First-principles data

HfTiSb (space group Pnma, #62) by r2SCAN -> elastic shear modulus 59 GPa, tensile modulus 153 GPa